Calculated properties

crystal & symmetry & system & functional & result \\
\hline
Al & Fm-3m & iron replacing aluminum at the 60-degree (1/2)⟨110⟩ dislocation, dislocation with b = 1/2⟨110⟩ lying along ⟨110⟩ in the (111) slip plane, defect–image distance 8.5 Å along the line & DFT (PBEsol) & distance from Fe to its nearest atom (in the bulk) 2.72 Å; Löwdin charge of Fe (in the bulk) 0.48 e; Hirshfeld moment of Fe (in the bulk) 0.22 μB \\
Ge & Fd-3m & Fe interstitial at the 30° Shockley partial dislocation, Burgers vector 1/6⟨112⟩, line along ⟨110⟩, glide plane (111), core structure: glide set, with its core atoms paired along the line, one defect per 16.1 Å of line & DFT (r2SCAN) & distance from Fe to its nearest atom (at the core, charge -1) 2.33 Å; Löwdin charge of Fe (at the core, charge -1) 0.78 e; Hirshfeld moment of Fe (at the core, charge -1) 2.73 μB; distance of its best site from the core's centre (charge -1) 1.0 Å; excess Voronoi volume of its best site in the clean core (charge -1) 1.6 % \\